Computed values

Crystal	Symmetry	System	Theory	Remark	Result
unfunctionalized ZrN(100)	-	ordered monolayer of the thiol C18H38S (R-SH → RS* + ½ H2, R = octadecyl), 3.82 molecules per nm², 2 per cell	r²SCAN+rVV10 on rev-vdW-DF2 geometries	not checked against measurements	average reaction energy per adsorbate (uncoated surface and gas as reference, negative = favourable) -3.66 eV; WF of the uncoated surface 2.28 eV
decomposition of surface-bound CHCHCCHO to surface-bound CHCHCCO and hydrogen adatom on Rh(100)	-	-	harmonic transition-state theory on r²SCAN+rVV10//rev-vdW-DF2	the same calculation in rev-vdW-DF2 missed its lab check on barriers	log10 k<sub>fwd</sub> (s⁻¹) at 200 °C 5.6; log10 k<sub>fwd</sub> (s⁻¹) at 300 °C 7.0; log10 k<sub>fwd</sub> (s⁻¹) at 400 °C 8.0; log10 of the reverse reaction rate per site in s⁻¹ at unit coverages and 300 °C 6.7
gaseous MoCp(CO)3	-	name: tricarbonyl(cyclopentadienyl)molybdenum	G0W0@ωB97X-D3(BJ)//ωB97X-D3(BJ)	not checked against measurements	IE of occupied level 19, numbered from the top with degenerate levels merged 18.6 eV; IE of occupied level 20, numbered from the top with degenerate levels merged 23.1 eV; IE of occupied level 21, numbered from the top with degenerate levels merged 27.5 eV; IE of occupied level 22, numbered from the top with degenerate levels merged 33.9 eV
hydroxyl-terminated α-Al<sub>2</sub>O<sub>3</sub>(0001) at a bridging OH coverage of 15.3 nm⁻²	-	Mg atom (bonded to 3 C, and to 3 O of the surface) of intact adsorbed MgCp2, coverage 0.73 per nm²	PBEsol ΔSCF on r²SCAN+rVV10 geometries	its lab check passed, but had no case like this; partly dissociated, with a bond stretched by over 18%; its calibration, in a metal, may not carry over	Mg 2p3/2 binding energy (referenced to the vacuum level of the adsorbate-free surface, calibrated to one measured line) 53.64 eV
vacant O site in amorphous Ga<sub>2</sub>O<sub>3</sub>	-	180-atom sample no. 1, Fermi level at the conduction band minimum, against ½O2	HSE06	a learned potential made the glass; not checked against measurements	E<sub>form</sub>,min + E<sub>mig</sub> (long-range), charge +2 5.65 eV
Mo<sub>3</sub>Si	Pm-3n	Ge dissolved, rich limits set by the pure elements or spontaneous vacancies, ignoring other compounds	RPBE on r²SCAN geometries	not checked against measurements; this route is in doubt	activation energy for interstitial diffusion at equilibrium under Mo-rich conditions, referenced to the most stable site 7.73 eV; activation energy for interstitial diffusion at equilibrium under Si-rich conditions, referenced to the most stable site 6.50 eV
O abstraction from N<sub>2</sub>O* to give N<sub>2</sub>* and O* on Ru(0001) bearing 1.3 PhEt per nm²	-	1.59 nm² cell, PhEt: ethylbenzene	r²SCAN+rVV10//rev-vdW-DF2	the same calculation in rev-vdW-DF2 missed its lab check on clean surfaces' barriers; the clean surface's value is doubtful; the clean surface's cell may differ in width	change in transition-state energy from the clean surface, with both energies relative to the gas -0.04 eV
substrate-free (0001) slab of 4 cation planes cut from hexagonal La<sub>2</sub>O<sub>3</sub> (space group P-3m1)	-	indexed on a 3.9 × 3.9 × 6.1 Å cell, 2×2 cell, with 5 HF taken up on each face per 53 Å² cell	one-shot HSE06 on r²SCAN+rVV10 orbitals and geometries	not checked against measurements; the film left that phase as it relaxed, and what it became depends on the search; the phase may yet survive in DFT	surface excess energy per unit area relative to the parent crystal and gaseous HF at 0 K, averaged over both sides -2.104 J m⁻²; ΔE with bulk hexagonal (P-3m1) and free HF at 0 K as references -877.2 meV per cation; ΔE<sub>ads</sub> per HF vs. the bare slab (exothermic if negative) -1.885 eV
4H-SiC(0001), with one OH on each top Si atom	-	recoil ejection of C from the surface, kick along the outward normal to the C atom, which has 4 C-Si bonds to the surface and lies 2.67 Å below the highest atom, 0.98 nm² cell at 0 K	HSE06 on r²SCAN geometries	not checked against measurements	energy to remove a neutral C atom to infinity without relaxation 13.72 eV
HfAl<sub>2</sub>O<sub>5</sub> glass	-	reaction Al-O + H2 → Al-H + H-O of one molecule with one Al-O bond, at one 1.73 Å bond picked for a low product, with the attacked Al bonded to 4 O, and the leaving O to 3 Al at angles of 116° and 125° to the bond	r²SCAN+rVV10	not checked against measurements; a learned potential made the glass; the search is unsure in glasses with a metal	initial-state energy (molecule next to the bond) referenced to the free gas and the bare glass 0.47 eV
Ar at the Σ5 (210)[001] symmetric tilt grain boundary in bcc Mo	-	one solute atom per 0.89 nm²	RPBE	only its sign in r2SCAN was checked against measurements	change in Griffith work of interfacial separation per solute atom (Rice-Wang, negative if embrittling), solute at the energetically preferred site on either fracture surface -6.62 eV
h-BN	-	N<sub>B</sub>–N<sub>B</sub> center, at the measured lattice, charge -1, spin 1/2, about C1 symmetry, nucleus: B with 3 N at 1.45 to 1.48 Å, 2.49 Å from the atom with the most spin	HSE06	a lower, rearranged state exists	¹¹B nuclear quadrupole coupling eQV_zz/h 3.38 MHz; EFG asymmetry parameter η 0.13; integrated spin magnetization in the atom's Voronoi volume 0.035 electrons; s-orbital spin population in the atom's PAW sphere 0.003 electrons; p contribution to the site's PAW-sphere spin magnetisation 0.020 electrons
m-HfO<sub>2</sub>	-	La<sub>Hf</sub>–Nb<sub>Hf</sub> center, charge -1, spin 1/2, about C1 symmetry, nucleus: O with 3 Hf at 2.07 to 2.32 Å, 1 Nb at 2.27 Å and 1 O at 2.37 Å, 2.27 Å from the atom with the most spin	PBEsol on HSE06 geometries	-	isotropic ¹⁷O hyperfine constant A<sub>iso</sub> 0.53 MHz; anisotropic ¹⁷O hyperfine coupling constant b (A∥ = a + 2b) -3.13 MHz; integrated spin magnetization in the atom's Voronoi volume 0.032 electrons
amorphous In-Ga-Zn-O (In:Ga:Zn = 2:1:3)	-	O atom (bonded to 1 In, 1 Ga and 2 Zn; 3.02 Å from the defect) at interstitial H (charge -1; as H on metal; nearest metals Zn at 1.7 Å, Zn at 1.9 Å, Zn at 2.5 Å, Zn at 2.8 Å and Zn at 3.1 Å)	r²SCAN	such values missed their lab check; a learned potential made the glass; usually not the lowest form at this charge; includes a lasting rearrangement of the glass	¹⁷O quadrupolar coupling constant C_Q -2.02 MHz; EFG asymmetry parameter η 0.82
wurtzite GaN	P6<sub>3</sub>mc	Ge<sub>Ga</sub>–F<sub>i</sub> center, charge +1, spin 1/2, about C1 symmetry, nucleus: Ga with 4 N at 1.94 to 1.96 Å, 1.95 Å from the atom with the most spin	r²SCAN on HSE06 geometries	this charge is never the stable one	⁶⁹Ga nuclear quadrupole coupling eQV_zz/h 16.9 MHz; integrated spin magnetization in the atom's Voronoi volume -0.008 electrons
gas-phase dissociative ionization e⁻ + Rh(NMe2) → Rh + NMe2⁺ (rearranged) + 2 e⁻	-	-	r²SCAN-D4//ωB97X-D3(BJ)	not checked against measurements; a ground state's spin is unsure; an atom's spin-orbit lowering may be too small	thermodynamic threshold (T = 0 K) 8.24 eV
amorphous In-Ga mixed oxide with a molar In-to-Ga ratio of 1:5	-	Ga atom (bonded to 4 O; 2.82 Å from the defect) at an O vacancy with two H 3.9 and 4.1 Å away (charge 0; as two H on metals; the missing O was bonded to 3 Ga; the metals nearest to the vacant site are Ga at 2.1 Å, Ga at 2.1 Å, Ga at 2.8 Å, Ga at 2.9 Å and Ga at 2.9 Å)	r²SCAN	such values missed their lab check; a learned potential made the glass; includes a lasting rearrangement of the glass	gallium-71 quadrupolar coupling C_Q -15.2 MHz; EFG asymmetry parameter η 0.75
HfZrO<sub>4</sub>	Pc	Ta<sub>Hf</sub>, net spin 0 μB at charge +1 and 1 μB at charge 0	HISS + one-dimensional multiphonon theory with HSE06 coupling	near or past the s-wave limit, so it only shows fast capture; such values missed their lab check badly, and real capture can be far faster	direct MPE electron capture cross section at 300 K (initial charge +1) 1.2e-13 cm²
gaseous NFBr2	-	name: dibromofluoroamine	binary-encounter-Bethe (BEB) theory on G0W0 levels//ωB97X-D3(BJ)	not checked against measurements	σ<sub>ion</sub> (total, electron impact, 100 eV) 10.5 Å²; σ<sub>ion</sub> (total, electron impact, 200 eV) 8.41 Å²; σ<sub>ion</sub> (total, electron impact, 500 eV) 4.98 Å²; σ<sub>ion</sub> (total, electron impact, 1000 eV) 3.03 Å²
amorphous In-Ga-Zn oxide (In:Ga:Zn = 2:1:2)	-	In atom (bonded to 5 O and 1 H; to 5 O without the defect; 2.03 Å from the defect) at interstitial H (charge -1; as H on metal; nearest metals In at 1.8 Å, In at 2.0 Å, Zn at 2.4 Å, Zn at 2.7 Å and In at 3.2 Å)	LAK on r²SCAN geometries	such values missed their lab check, which had only other elements; a learned potential made the glass; usually not the lowest form at this charge	indium-115 quadrupolar coupling C_Q -83 MHz
(110)-oriented aluminum with 4.4 × 10¹⁴ oxygen atoms/cm² added to its bare surface	-	recoil ejection of O from the surface, kick along the outward normal to the O atom, which has 2 O-Al bonds to the surface and is outermost, 0.90 nm² cell at 0 K	PBEsol on r²SCAN geometries	the same calculation in r2SCAN missed its lab check on differences between elements' cohesive energies	energy to remove a neutral O atom to infinity without relaxation 8.78 eV
Pd<sub>2</sub>Al<sub>3</sub>	P-3m1	unsupported 0.21-nm-thick nanosheet with (11-20) faces, made, 1 atomic layer, 300 K, current along [0001]	r²SCAN	not checked against measurements	ballistic Landauer conductance per width 3.70 G₀/nm; conductance per unit cross-section in the ballistic limit 1.36 ×10¹⁵ S/m²; Sharvin conductance per unit area relative to the bulk value 3.12; conductivity relative to bulk at the same constant relaxation time 2.95
RuAl	Pm-3m	hafnium diffusing by the vacancy mechanism, starting from Hf on Ru's site and a vacancy of Ru, whose lowest pair has Hf moved to Al's site	r²SCAN	not checked against measurements; the host rearranges differently round the pair and the lone vacancy	impurity–vacancy binding energy (positive if attractive) 0.52 eV
β-Si3N4(0001) with 6.0 NH2 and 6.0 NH per nm²	-	reaction N-H* + N-B(NH2)2* → (N)2B(NH2)* + NH3 (condensation; following N-H* + BCl3 → N-BCl2* + HCl and then N-BCl2* + NH3 → N-BCl(NH2)* + HCl and then N-BCl(NH2)* + NH3 → N-B(NH2)2* + HCl; the grafted B is bonded to one NH of the surface), 1.50 nm² cell	r²SCAN+rVV10	-	net change over the step in the simulation cell's out-of-plane dipole (positive outwards, initial surface to final surface, any gas-phase product removed) -0.04 e Å
monoclinic HfO<sub>2</sub>(010) between molybdenum(110) electrodes	-	Mo atom (bonded to 1 N at 2.08 Å and 9 Mo at 2.60 to 3.19 Å; bonded to the added N; in the electrode's outer plane) at N on O's site (1.4 Å outside the electrode's outer plane) in a stack	PBEsol ΔSCF on r²SCAN geometries	atoms' shifts narrowly missed their lab check; one small model of the interface	Mo 3d5/2 XPS peak position in binding energy (E<sub>F</sub> = 0, calibrated to one measured peak) 227.90 eV; ΔBE of Mo 3d (reference: mean line inside the electrode, defect absent) -0.29 eV; molybdenum 3d chemical shift excluding final-state screening, referred to the average photoemission line inside the electrode when the defect is not present -0.29 eV; final-state contribution to the Mo 3d core-level shift relative to the mean line inside the electrode without the defect 0.00 eV
amorphous SiO2 with 4.1 OH per nm²	-	band of the C-H stretch of CH bonded to two C and Ru (5 modes per cell) at the reacting site before the step O-H* + O-Ru(C5H5)* → (O)2Ru* + CpH (earlier: RuCp2 binds at O-H and loses Cp as CpH), 1.5 nm² cell	r²SCAN+rVV10	not checked against measurements; one small patch, and a learned potential made the glass	integrated IR absorption intensity per cell, polarised along the surface normal 1.3 km/mol
m-ZrO<sub>2</sub>	-	Bi<sub>Zr</sub>, charge 0, spin 1/2, about C1 symmetry, nucleus: Zr with 7 O at 2.05 to 2.28 Å, 3.95 Å from the atom with the most spin	DD-PBE0 on HSE06 geometries	this charge is never the stable one; the isotropic part lacks core polarization	⁹¹Zr anisotropic hyperfine coupling constant b (A∥ = a + 2b) -1.33 MHz
reaction Co(CH3CH(CH3)NCHCHNC(CH3)CH3)(iPr-dad)* → Co(iPr-dad)* + CH3CH(CH3)NCHCHNC(CH3)CH3* on Al/Co-terminated CoAl(110)	-	iPr-dad: 1,4-diisopropyl-1,4-diazabutadiene	harmonic transition-state theory on rev-vdW-DF2	this method missed its lab check on barriers; the program warned about an electronic state; the barrier may be far too high, as the path may not begin at the reactant's lowest pose	log10 k<sub>fwd</sub> (s⁻¹) at 200 °C 1.9; log10 k<sub>fwd</sub> (s⁻¹) at 300 °C 3.9; log10 k<sub>fwd</sub> (s⁻¹) at 400 °C 5.3
reduced-density amorphous InGaZnO<sub>4</sub> (ρ = 5.24 g cm⁻³)	-	O vacancy holding one H (charge 0; as H on metal; the missing O was bonded to 2 Ga and 1 Zn; nearest metals Ga at 1.8 Å, Ga at 1.8 Å, In at 3.0 Å, Zn at 3.1 Å and Zn at 4.0 Å)	HSE06	not checked against measurements; a learned potential made the glass	relative energy E<sub>rel</sub> (zero at the mean of the two neighboring charge states, positive for a never-stable form) 1.21 eV
As<sub>2</sub>Se<sub>3</sub> glass	-	reaction Se-Se + H2 → Se-H + H-Se of one molecule with one Se-Se bond, mean over 3 typical bonds	rev-vdW-DF2 on r²SCAN+rVV10 geometries	the same calculation in r2SCAN+rVV10 missed its lab check on reaction energies; a learned potential made the glass; many such bonds gave no path	ΔE<sub>r</sub> with respect to the isolated gas molecule and the empty glass host (exothermic if < 0) 0.26 eV
α-AlF<sub>3</sub>(01-12) at its fivefold-coordinated site	-	ligand transfer F* + Ga(CH3)3 → CH3* + GaF(CH3)2, which hands CH3 to a top Al atom (originally bonded to 5 F), 1.92 nm² cell	r²SCAN+rVV10	the saddle covers only part of the step	r(C-Al) at the TS, bond formed 2.34 angstrom; r(Ga-F) at the TS, bond formed 2.21 angstrom; gallium-carbon distance in the transition-state geometry, for the bond that breaks 2.08 angstrom; ν<sub>imag</sub> of the transition state (lower bound) 69 cm-1
clean CoSi<sub>2</sub>(111) surface with Si–Co–Si trilayer termination	-	O atom (in C4CoO4; bonded to C, and to Si of the surface) of reacted Co2(CO)8 (split into 2 × C4CoO4 (on Co and Si)), coverage 0.91 per nm²	r²SCAN ΔSCF on r²SCAN+rVV10 geometries	not checked against measurements; other products may be lower	ΔE<sub>B</sub>(O 1s) + Φ(adsorbate-free surface), relative to the average over 6 O bonded to C in gaseous Co<sub>2</sub>(CO)<sub>8</sub> -2.59 eV; initial-state part of the O 1s shift (relative to O bonded to C in gaseous Co2(CO)8, a mean over 6 such atoms, after adding the adsorbate-free surface's work function) -0.04 eV; final-state (screening) part of the O 1s shift (relative to O bonded to C in gaseous Co2(CO)8, a mean over 6 such atoms, after adding the adsorbate-free surface's work function) -2.55 eV